First-principles data

We ran HSE06 on a technetium atom occupying a hafnium lattice site in monoclinic HfO2 (P21/c, no. 14) (charge -1, spin 1, about C1 symmetry, nucleus: O with 3 Hf at 2.08 to 2.13 Å, 2.66 Å from the atom with the most spin) and found that its isotropic hyperfine interaction with the oxygen-17 nucleus is -14.4 MHz, its electron–nuclear dipolar coupling constant T for ¹⁷O (A∥ = A_iso + 2T) is -2.98 MHz, its oxygen-17 quadrupole coupling constant (QCC) is 1.61 MHz, its EFG asymmetry parameter η is 0.47, its Voronoi spin population of the atom is 0.044 electrons and its s contribution to the site's PAW-sphere spin magnetisation is 0.003 electrons.
We ran rev-vdW-DF2 on the band of the O-H stretch of OH bonded to Si (one mode per cell) at the reacting site after the step O-HfCl3* + MeNH2 → O-HfCl2(NHMe)* + HCl (earlier: HfCl4 binds at O-H and loses Cl as HCl) on OH-terminated α-cristobalite SiO₂(101) with 4.9 single Si-OH groups per nm² (computational cell 1.6 nm² in area) (remark: the product may have lower forms) and found that its average length of the stretching bonds is 0.972 Å.